First-principles data

HSE06 on r2SCAN geometries predicts that an O atom (bonded to 3 In and 1 Ga at 1.92 to 2.23 Å) in a-InGaO (In:Ga = 3:1) (quenched, defect-free, sample ID 6) (remark: such values missed their lab check; a learned potential made the glass; the sign means little, as η is near 1) has a NQCC C_Q for ¹⁷O of 1.64 MHz.
LAK on r2SCAN geometries gives an O atom (bonded to 2 Ga and 1 Zn; 3.96 Å from the defect) at interstitial H (charge +1; as a hydroxyl; nearest metals Zn at 2.4 Å, Ga at 2.4 Å, Zn at 2.4 Å, Ga at 2.6 Å and Zn at 3.0 Å) in a-GaZnO (Ga:Zn = 1:1) (remark: such values missed their lab check; a learned potential made the glass) a NQCC C_Q for ¹⁷O of 4.29 MHz.
r²SCAN predicts that an O atom (bonded to 3 In; 2.71 Å from the defect) at interstitial H (charge +1; as a hydroxyl; nearest metals In at 2.6 Å, In at 2.7 Å, In at 2.7 Å, In at 2.8 Å and In at 2.8 Å) in a-InZnO (In:Zn = 5:1) (remark: such values missed their lab check; a learned potential made the glass) has a NQCC C_Q for ¹⁷O of 3.15 MHz and a quadrupolar asymmetry of 0.46.
HSE06 on r2SCAN geometries gives an O atom (bonded to 4 In; 3.80 Å from the defect) at an O vacancy holding two H (charge 0; as two H on metals; the missing O was bonded to 3 In and 1 Zn; nearest metals In at 2.0 Å, Zn at 2.3 Å, In at 2.5 Å, In at 2.5 Å and Zn at 2.6 Å) in amorphous InGaZnO_x (In/Ga/Zn molar ratio 2/1/3) (remark: such values missed their lab check; a learned potential made the glass) a NQCC C_Q for ¹⁷O of -2.74 MHz.
HSE06 on r2SCAN geometries predicts that an O atom (bonded to 3 In and 1 Zn at 2.11 to 2.17 Å) in a-InZnO (In:Zn = 2:1) (quenched, defect-free, sample ID 7) (remark: such values missed their lab check; a learned potential made the glass) has a NQCC C_Q for ¹⁷O of 2.39 MHz.
LAK on r2SCAN geometries gives an O atom (bonded to 2 In and 1 Zn; 2.14 Å from the defect) at interstitial H (charge -1; as a hydroxyl; nearest metals Zn at 2.3 Å, Zn at 2.5 Å, In at 2.8 Å, Zn at 3.3 Å and In at 3.3 Å) in a-InZnO (In:Zn = 1:1) (remark: such values missed their lab check; a learned potential made the glass; it may ionize in a larger cell; metals trap two of the electrons, and in HSE06 such forms are almost never as stable as charge +1) a NQCC C_Q for ¹⁷O of 5.26 MHz.
LAK on r2SCAN geometries predicts that an O atom (bonded to 4 Zn; 3.04 Å from the defect) at interstitial H (charge -1; as H on metal; nearest metals Zn at 1.7 Å, In at 1.9 Å, Zn at 2.7 Å, Zn at 2.8 Å and Zn at 3.0 Å) in a-InZnO (In:Zn = 1:5) (remark: such values missed their lab check; a learned potential made the glass; usually not the lowest form at this charge; includes a lasting rearrangement of the glass) has a NQCC C_Q for ¹⁷O of 2.19 MHz.
r²SCAN gives an O atom (bonded to 2 Ga and 2 Zn; to 2 Ga and 1 Zn without the defect; 3.17 Å from the defect) at an O vacancy with one H 3.9 Å away (charge +1; as H on metal; the missing O was bonded to 3 Ga; the metals nearest to the vacant site are Ga at 1.8 Å, Ga at 2.1 Å, Ga at 2.4 Å, Ga at 2.9 Å and Ga at 3.2 Å) in amorphous Ga-Zn oxide (Ga:Zn = 5:1) (remark: such values missed their lab check; a learned potential made the glass) a NQCC C_Q for ¹⁷O of 3.73 MHz and a quadrupolar asymmetry of 0.87.
r²SCAN predicts that an O atom (bonded to 3 Ga; 2.97 Å from the defect) at interstitial H (charge +1; as a hydroxyl; nearest metals Zn at 2.2 Å, Zn at 2.6 Å, Ga at 2.7 Å, Ga at 2.8 Å and In at 2.9 Å) in amorphous InGaZnO_x (In/Ga/Zn molar ratio 1/2/1) (remark: such values missed their lab check; a learned potential made the glass; the sign means little, as η is near 1) has a NQCC C_Q for ¹⁷O of 5.50 MHz and a quadrupolar asymmetry of 0.93.
HSE06 on r2SCAN geometries predicts that an O atom (bonded to 2 In and 1 Ga; 3.57 Å from the defect) at interstitial H (charge -1; as a hydroxyl; nearest metals Zn at 2.5 Å, In at 2.6 Å, In at 2.7 Å, In at 2.7 Å and In at 2.7 Å) in amorphous InGaZnO4 (cooled at 3 K/ps) (remark: such values missed their lab check; a learned potential made the glass; metals trap two of the electrons, and in HSE06 such forms are almost never as stable as charge +1; includes a lasting rearrangement of the glass) has a NQCC C_Q for ¹⁷O of 6.29 MHz.
HSE06 on r2SCAN geometries gives an O atom (bonded to 3 Ga; 2.65 Å from the defect) at an O vacancy holding one H (charge -1; as H on metal; the missing O was bonded to 3 Ga; nearest metals Ga at 2.0 Å, Ga at 2.0 Å, Ga at 2.6 Å, Ga at 2.7 Å and Ga at 3.0 Å) in Ga2O3 in the amorphous phase (remark: such values missed their lab check; a learned potential made the glass; metals trap two of the electrons) a NQCC C_Q for ¹⁷O of 4.64 MHz.
LAK on r2SCAN geometries gives an O atom (bonded to 2 Ga and 1 Zn; 3.26 Å from the defect) at an O vacancy holding two H (charge +2; as one H on metal and a hydroxyl; the missing O was bonded to 2 In and 1 Ga; nearest metals Ga at 1.8 Å, In at 2.1 Å, In at 2.5 Å, Ga at 2.9 Å and Zn at 3.1 Å) in amorphous In-Ga-Zn oxide (In:Ga:Zn = 2:3:1) (remark: such values missed their lab check; a learned potential made the glass) a NQCC C_Q for ¹⁷O of 5.21 MHz.
HSE06 on r2SCAN geometries predicts that an O atom (bonded to 1 In and 2 Ga at 1.90 to 2.18 Å) in amorphous In-Ga-Zn oxide (In:Ga:Zn = 1:4:1) (defect-free, quenched sample 5) (remark: such values missed their lab check; a learned potential made the glass) has a NQCC C_Q for ¹⁷O of 4.60 MHz.
LAK on r2SCAN geometries gives an O atom (bonded to 4 Zn; 3.35 Å from the defect) at an O vacancy (charge 0; the missing O was bonded to 1 In and 2 Zn; nearest metals Zn at 1.6 Å, Zn at 1.6 Å, In at 1.9 Å, Zn at 3.3 Å and Zn at 3.4 Å) in amorphous In-Zn oxide (In:Zn = 1:2) (remark: such values missed their lab check; a learned potential made the glass) a NQCC C_Q for ¹⁷O of 4.01 MHz.
HSE06 on r2SCAN geometries predicts that an O atom (bonded to 2 In and 2 Ga at 1.85 to 2.50 Å) in a-InGaO (In:Ga = 1:1) (quenched, defect-free, sample ID 5) (remark: such values missed their lab check; a learned potential made the glass) has a NQCC C_Q for ¹⁷O of 3.73 MHz.
LAK on r2SCAN geometries predicts that an O atom (bonded to 3 In and 1 Ga; 3.12 Å from the defect) at an O vacancy (charge 0; the missing O was bonded to 2 In and 1 Ga; nearest metals Ga at 1.6 Å, In at 2.0 Å, In at 2.6 Å, In at 3.1 Å and In at 3.4 Å) in a-InGaO (In:Ga = 2:1) (remark: such values missed their lab check; a learned potential made the glass) has a NQCC C_Q for ¹⁷O of 2.98 MHz.
r²SCAN predicts that an O atom (bonded to 3 In and 1 Zn at 1.98 to 2.28 Å) in amorphous In-Ga-Zn oxide (In:Ga:Zn = 5:1:6) (defect-free, quenched sample 7) (remark: such values missed their lab check; a learned potential made the glass) has a NQCC C_Q for ¹⁷O of -1.57 MHz and a quadrupolar asymmetry of 0.57.
r²SCAN predicts that an O atom (bonded to 4 Zn; 3.57 Å from the defect) at interstitial H (charge +1; as a hydroxyl; nearest metals Zn at 2.4 Å, Zn at 2.5 Å, Zn at 2.6 Å, Zn at 2.8 Å and Zn at 2.8 Å) in a-GaZnO (Ga:Zn = 1:5) (remark: such values missed their lab check; a learned potential made the glass) has a NQCC C_Q for ¹⁷O of -2.36 MHz and a quadrupolar asymmetry of 0.76.
HSE06 on r2SCAN geometries gives an O atom (bonded to 1 Ga and 2 Zn; 3.52 Å from the defect) at an O vacancy with one H 3.0 Å away (charge -1; as H on metal; the missing O was bonded to 2 Ga and 2 Zn; the metals nearest to the vacant site are Ga at 1.1 Å, Ga at 1.7 Å, Zn at 2.5 Å, Ga at 3.2 Å and Zn at 3.4 Å) in a-GaZnO (Ga:Zn = 2:1) (remark: such values missed their lab check; a learned potential made the glass; metals trap two of the electrons; includes a lasting rearrangement of the glass; the sign means little, as η is near 1) a NQCC C_Q for ¹⁷O of -3.11 MHz.
r²SCAN predicts that an O atom (bonded to 3 Ga at 1.84 to 1.88 Å) in a-InGaO (In:Ga = 1:2) (quenched, defect-free, sample ID 4) (remark: such values missed their lab check; a learned potential made the glass) has a NQCC C_Q for ¹⁷O of 5.73 MHz and a quadrupolar asymmetry of 0.20.
HSE06 on r2SCAN geometries predicts that an O atom (bonded to 1 In and 2 Zn; 2.94 Å from the defect) at an O vacancy holding one H (charge -1; as H on metal; the missing O was bonded to 1 Ga and 2 Zn; nearest metals Ga at 1.6 Å, Zn at 1.7 Å, Zn at 2.3 Å, Zn at 3.1 Å and Zn at 3.2 Å) in amorphous In-Ga-Zn oxide (In:Ga:Zn = 1:1:4) (remark: such values missed their lab check; a learned potential made the glass; metals trap two of the electrons, and in HSE06 such forms are almost never as stable as charge +1) has a NQCC C_Q for ¹⁷O of 4.81 MHz.
HSE06 on r2SCAN geometries gives an O atom (bonded to 3 In and 1 Zn at 2.09 to 2.39 Å) in amorphous InGaZnO_x (In/Ga/Zn molar ratio 3/2/1) (quenched, defect-free, sample ID 6) (remark: such values missed their lab check; a learned potential made the glass; the sign means little, as η is near 1) a NQCC C_Q for ¹⁷O of 2.77 MHz.
r²SCAN gives an O atom (bonded to 2 In and 1 Ga; 2.71 Å from the defect) at an O vacancy holding one H (charge -1; as H on metal; the missing O was bonded to 3 In and 1 Zn; nearest metals In at 1.6 Å, In at 2.0 Å, Zn at 2.1 Å, In at 2.7 Å and In at 3.4 Å) in amorphous InGaZnO_x (In/Ga/Zn molar ratio 5/1/3) (remark: such values missed their lab check; a learned potential made the glass; it may ionize in a larger cell; metals trap two of the electrons, and in HSE06 such forms are almost never as stable as charge +1) a NQCC C_Q for ¹⁷O of 5.24 MHz and a quadrupolar asymmetry of 0.23.
LAK on r2SCAN geometries predicts that an O atom (bonded to 2 In and 1 Ga; to 1 In, 1 Ga and 1 Zn without the defect; 1.96 Å from the defect) at an O vacancy holding one H (charge +1; as H on metal; the missing O was bonded to 2 In and 1 Ga; nearest metals In at 2.0 Å, Ga at 2.0 Å, In at 2.1 Å, Ga at 3.2 Å and Zn at 3.6 Å) in amorphous InGaZnO_x (In/Ga/Zn molar ratio 2/1/2) (remark: such values missed their lab check; a learned potential made the glass; includes a lasting rearrangement of the glass) has a NQCC C_Q for ¹⁷O of 4.53 MHz.